First-principles data

Calculations on the process GeClI$_2$(g) + e⁻ → GeClI(g) + I⁺(g) + 2e⁻ with PBE0-D3(BJ)//ωB97X-D3(BJ) (remark: not checked against measurements) yield a thermochemical threshold E$_{th}$(0 K) of 11.46 eV. Calculations on the gas-phase dissociative electron attachment e⁻ + Ga(allyl) → Ga⁻ + allyl with B2GP-PLYP-D3(BJ)//ωB97X-D3(BJ) (remark: not checked against measurements; an atom's spin-orbit lowering may be too small) yield a thermochemical threshold E$_{th}$(0 K) of 2.15 eV. With r2SCAN-D4//ωB97X-D3(BJ), we obtain for the gas-phase dissociative ionization e⁻ + MoO2Cl2(NHMe2) → MoOCl2(NHMe2) + O⁺ + 2 e⁻ (remark: not checked against measurements; a ground state's spin is unsure) a thermochemical threshold E$_{th}$(0 K) of 19.66 eV. Calculations on the reaction SnCl(NH$_2$)$_2$(g) + e⁻ → Sn(NH$_2$)$_2$(g) + Cl⁻(g) with ωB97M-V//ωB97X-D3(BJ) (remark: not checked against measurements) yield a thermochemical threshold E$_{th}$(0 K) of -1.52 eV. Calculations on the gas-phase dissociative ionization e⁻ + Co(CO)2 → Co(CO) + CO⁺ + 2 e⁻ with CCSD(T)//ωB97X-D3(BJ) (remark: not checked against measurements) yield a thermochemical threshold E$_{th}$(0 K) of 15.94 eV. With B2GP-PLYP-D3(BJ)//ωB97X-D3(BJ), we obtain for the reaction ScI$_2$(g) + e⁻ → ScI(g) + I⁻(g) (remark: not checked against measurements; a ground state's spin is unsure) a thermochemical threshold E$_{th}$(0 K) of 0.81 eV. Calculations on the gas-phase ion-pair formation e⁻ + S(OH)(OEt) → S(OEt)⁺ + OH⁻ + e⁻ with PBE0-D3(BJ)//ωB97X-D3(BJ) (remark: not checked against measurements) yield a thermochemical threshold E$_{th}$(0 K) of 10.06 eV. With ωB97M-V//ωB97X-D3(BJ), we obtain for the gas-phase dissociative ionization e⁻ + RhCp(C2H4)(CO) → RhCp(CO) + C2H4⁺ + 2 e⁻ (remark: not checked against measurements; a ground state's spin is unsure) a thermochemical threshold E$_{th}$(0 K) of 12.12 eV. With PBE0-D3(BJ)//ωB97X-D3(BJ), we obtain for the gas-phase dissociative ionization e⁻ + MgCpH → MgCp⁺ + H + 2 e⁻ (remark: not checked against measurements) a thermochemical threshold E$_{th}$(0 K) of 9.47 eV. With r2SCAN-D4//ωB97X-D3(BJ), we obtain for the gas-phase dissociative ionization e⁻ + GeH2MeCl → GeH2Me⁺ + Cl + 2 e⁻ (remark: not checked against measurements) a thermochemical threshold E$_{th}$(0 K) of 11.63 eV. With ωB97M-V//ωB97X-D3(BJ), we obtain for the gas-phase ion-pair formation e⁻ + ZnMe(SH) → ZnMe⁺ + SH⁻ + e⁻ (remark: not checked against measurements) a thermochemical threshold E$_{th}$(0 K) of 8.71 eV. Calculations on the gas-phase dissociative ionization e⁻ + GaCl2(NMe2) → GaCl(NMe2) + Cl⁺ + 2 e⁻ with ωB97M-V//ωB97X-D3(BJ) (remark: not checked against measurements) yield a thermochemical threshold E$_{th}$(0 K) of 17.35 eV. Calculations on the gas-phase ion-pair formation e⁻ + GeCl4(NHMe2) → GeCl4⁻ + HNMe2⁺ + e⁻ with PBE0-D3(BJ)//ωB97X-D3(BJ) (remark: not checked against measurements) yield a thermochemical threshold E$_{th}$(0 K) of 6.41 eV. Calculations on the gas-phase ion-pair formation e⁻ + BHCl2 → BCl2⁺ + H⁻ + e⁻ with B2GP-PLYP-D3(BJ)//ωB97X-D3(BJ) (remark: not checked against measurements) yield a thermochemical threshold E$_{th}$(0 K) of 11.17 eV. With PBE0-D3(BJ)//ωB97X-D3(BJ), we obtain for the gas-phase dissociative ionization e⁻ + BMe(OiPr) → BMe⁺ + OiPr + 2 e⁻ (remark: not checked against measurements) a thermochemical threshold E$_{th}$(0 K) of 13.42 eV. With CCSD(T)//ωB97X-D3(BJ), we obtain for the gas-phase dissociative ionization e⁻ + YH(vinyl)2 → YH(vinyl)⁺ + C2H3 + 2 e⁻ (remark: not checked against measurements) a thermochemical threshold E$_{th}$(0 K) of 9.30 eV.